First-principles data

Q: What does PET-MAD-S 1.6 (machine-learned potential) give for tetragonal Cd4SSe2Te in P4mm?
A: The bulk modulus K is 54 GPa.

Task: estimate the rVV10 result for HfPt2S4Se2 in P-3m1.
Answer: bulk modulus K 45 GPa

Q: What does MACE-MPA-0 (machine-learned potential) give for tetragonal Ru2Co3Ag in P4/mmm?
A: The bulk modulus K is 172 GPa.

Task: estimate the MACE-MPA-0 (machine-learned potential) result for trigonal Ta2W3V4 in P-3m1.
Answer: bulk modulus K 262 GPa

Q: What does PBEsol give for cubic TiVMoIr in F-43m?
A: The bulk modulus K is 253 GPa.

Q: What does PET-OMat-S+D3(BJ) (machine-learned potential) give for tetragonal GaPSe4 in P-42c (remark: doubtful: it relaxed to a cell whose proportions differ from the given one's by over 8%)?
A: The bulk modulus K is 20 GPa.

Q: What does PBEsol give for NbVN in P31m?
A: The bulk modulus K is 277 GPa.

Q: What does PET-OMAD-S (machine-learned potential) give for PdSi in P213?
A: The bulk modulus K is 170 GPa.